HSE06 on r²SCAN geometries predicts that an O atom (bonded to 3 Zn at 1.87 to 1.92 Å) in a-InZnO (In:Zn = 1:2) (pristine, quenched model 5) (remark: such values missed their lab check; a learned potential made the glass) has a quadrupole coupling C_Q of ¹⁷O of 2.58 MHz.

HSE06 on r²SCAN geometries gives an O atom (bonded to 3 Ga; 2.80 Å from the defect) at interstitial H (charge +1; as a hydroxyl; nearest metals Ga at 2.5 Å, Ga at 2.5 Å, Ga at 2.8 Å, Ga at 2.9 Å and Ga at 3.2 Å) in amorphous Ga2O3 (remark: such values missed their lab check; a learned potential made the glass; includes a lasting rearrangement of the glass) a quadrupole coupling C_Q of ¹⁷O of -3.97 MHz.

DFT-r2SCAN gives an O atom (bonded to 4 In at 2.10 to 2.32 Å) in amorphous InGaZnO_x (In/Ga/Zn molar ratio 10/1/1) (pristine, quenched model 6) (remark: such values missed their lab check; a learned potential made the glass) a quadrupole coupling C_Q of ¹⁷O of -2.30 MHz and a field-gradient asymmetry η of 0.60.

DFT-r2SCAN gives an O atom (bonded to 3 In and 1 Zn; 3.48 Å from the defect) at an O vacancy with one H 2.3 Å away (charge -1; as H on metal; the missing O was bonded to 2 In and 1 Ga; the metals nearest to the vacant site are Ga at 1.4 Å, In at 1.8 Å, In at 2.2 Å, Ga at 3.3 Å and Zn at 3.5 Å) in non-crystalline InGaZnO4 formed by cooling at 3 kelvin per picosecond (remark: such values missed their lab check; a learned potential made the glass; metals trap two of the electrons, and in HSE06 such forms are almost never as stable as charge +1) a quadrupole coupling C_Q of ¹⁷O of -2.35 MHz and a field-gradient asymmetry η of 0.73.

DFT-r2SCAN predicts that an O atom (bonded to 2 Ga; to 2 In and 2 Ga without the defect; 2.70 Å from the defect) at an O vacancy with one H 2.9 Å away (charge -1; as H on metal; the missing O was bonded to 2 In and 2 Ga; the metals nearest to the vacant site are Zn at 0.9 Å, In at 2.2 Å, In at 2.4 Å, Ga at 2.6 Å and Zn at 3.4 Å) in amorphous InGaZnO_x (In/Ga/Zn molar ratio 2/3/1) (remark: such values missed their lab check; a learned potential made the glass; metals trap two of the electrons, and in HSE06 such forms are almost never as stable as charge +1) has a quadrupole coupling C_Q of ¹⁷O of -4.17 MHz and a field-gradient asymmetry η of 0.77.

DFT-r2SCAN gives an O atom (bonded to 1 In and 2 Ga; 2.90 Å from the defect) at an O vacancy holding one H (charge -1; as H on metal; the missing O was bonded to 1 In and 2 Ga; nearest metals Ga at 1.4 Å, Ga at 1.6 Å, In at 2.4 Å, Ga at 2.8 Å and Ga at 3.4 Å) in a-InGaO (In:Ga = 1:5) (remark: such values missed their lab check; a learned potential made the glass; metals trap two of the electrons, and in HSE06 such forms are almost never as stable as charge +1) a quadrupole coupling C_Q of ¹⁷O of 5.97 MHz and a field-gradient asymmetry η of 0.74.

LAK on r²SCAN geometries gives an O atom (neighbours Ga at 1.86 Å (which has 4 O), In at 2.14 Å (5 O), In at 2.17 Å (5 O); 2.06 Å from the defect) at an O vacancy (charge +2; the missing O was bonded to 3 In; nearest metals In at 2.0 Å, In at 2.3 Å, In at 2.4 Å, Ga at 3.1 Å and Ga at 3.4 Å) in amorphous InGaZnO_x (In/Ga/Zn molar ratio 3/2/1) (remark: such values missed their lab check; a learned potential made the glass; the sign means little, as η is near 1) a quadrupole coupling C_Q of ¹⁷O of -3.58 MHz and a field-gradient asymmetry η of 0.88.

LAK on r²SCAN geometries predicts that an O atom (bonded to 3 Ga; 3.05 Å from the defect) at interstitial H (charge +1; as a hydroxyl; nearest metals Ga at 2.3 Å, Ga at 2.3 Å, Ga at 2.5 Å, Ga at 3.3 Å and Ga at 3.3 Å) in a-GaZnO (Ga:Zn = 5:1) (remark: such values missed their lab check; a learned potential made the glass) has a quadrupole coupling C_Q of ¹⁷O of 4.40 MHz.